At the HSE06-D3(BJ)//r2SCAN+rVV10 level, the reaction O-H* + MoF6 → O-MoF5* + HF on aminated monoclinic HfO2(001) with 3.8 × 10¹⁴ cm⁻² bridging NH2 and 3.8 × 10¹⁴ cm⁻² bridging OH (1.06 nm² supercell) (remark: not checked against measurements; the slab has a lower form) shows an E(adsorbed products) − E(separated reactants) of -0.82 eV, a reaction energy including product desorption, relative to the separated reactants of -0.24 eV and an energy of desorption of the volatile product of 0.59 eV.